[Fe(C$_{2}$H$_{7}$NO)(OH)(H$_{2}$O)$_{2}$]⁺ in aqueous solution, distorted trigonal bipyramidal, quintet, ligand bound by 1 alcohol OH and 1 amine N, protonated at coordinated alcohol O; ligand, in any protonation state: ethanolamine; B3LYP-D4/C-PCM with no outer waters; Fe–N(amine) distance 2.153 Å; Fe–OH (ligand alcohol) bond distance 2.254 Å; r(Fe-OH) 1.909 Å; shortest Fe–O$_{w}$ bond distance 2.125 Å; largest Fe–O$_{w}$ bond distance 2.205 Å